Compound	System	Functional	Remark	Quadrupole coupling C_Q of ¹¹⁵In [MHz]	Field-gradient asymmetry η
amorphous InGaZnO4 (cooled at 3 K/ps)	In atom (with a share of the trapped electrons; neighbours O at 2.16, 2.22, 2.24, 2.27 and 2.36 Å; nearest metal Ga at 2.76 Å; 4.39 Å from the defect) at interstitial H (charge -1; as a hydroxyl; nearest metals Zn at 2.3 Å, Zn at 2.5 Å, In at 2.6 Å, In at 2.6 Å and Ga at 3.0 Å)	r2SCAN	such values missed their lab check, which had only other elements; a learned potential made the glass; it may ionize in a larger cell; metals trap two of the electrons, and in HSE06 such forms are almost never as stable as charge +1	128	0.59